Q: What does MS2 give for a sheet of SnS2 (two layers, turned 180°, S over Sn)?
A: The EA is 5.17 eV.

Q: What does r2SCAN give for a sheet of GeSe (remark: doubtful)?
A: The EA is 3.70 eV.

Q: What does r2SCAN+D3(BJ) give for a free-standing 2D crystal of ordered In0.5Ga0.5S (bilayer, 180° twist, S on top of Ga) (remark: doubtful)?
A: The EA is 4.04 eV.

Q: What does r2SCAN give for a free-standing 2D crystal of BiSbTe3 (bilayer, parallel stacking, Te over Te) (remark: doubtful)?
A: The EA is 4.21 eV.

Q: What does LDA give for a free-standing 2D crystal of WS2 (bilayer, 180° twist, S on top of W)?
A: The EA is 4.21 eV.

Task: estimate the RPBE+D3 result for a free-standing 2D crystal of CdInAlS4 (remark: doubtful).
Answer: EA 3.91 eV

Task: estimate the revTPSS result for a free-standing 2D crystal of MoSeTe (bilayer, parallel stacking, Se above a hollow site) (remark: doubtful).
Answer: EA 3.46 eV

Task: estimate the HSE06@PBE result for a sheet of PbBr2.
Answer: EA 3.95 eV

Task: estimate the r2SCAN result for a sheet of In2TeSe (two layers, turned 180°, Se over Te) (remark: doubtful).
Answer: EA 4.02 eV

Task: estimate the PBEsol+D3(BJ)+SOC result for a free-standing 2D crystal of CuI (parallel-stacked bilayer, I on top of Cu).
Answer: EA 2.92 eV

Task: estimate the HSE06 result for a free-standing 2D crystal of Bi2Te3 (two stacked monolayers, same orientation, tellurium above deeper-lying tellurium).
Answer: EA 4.32 eV

Task: estimate the PBE+D3(BJ) result for a sheet of NiBr2 (two layers, parallel, Br over a deeper Br).
Answer: EA 5.24 eV

Task: estimate the PBE+D3(BJ) result for a free-standing 2D crystal of InTe (parallel-stacked bilayer, Te on top of In).
Answer: EA 4.03 eV

Task: estimate the HSE06 result for a free-standing 2D crystal of Bi2SeTe2 (2L, θ = 180°, Te atop Te).
Answer: EA 4.39 eV

Task: estimate the rev-vdW-DF2 result for a free-standing 2D crystal of GeSb2Te4 (remark: doubtful).
Answer: EA 4.39 eV

Q: What does r2SCAN give for a sheet of Tl2O (two layers, turned 180°, Tl over a deeper Tl)?
A: The EA is 3.82 eV.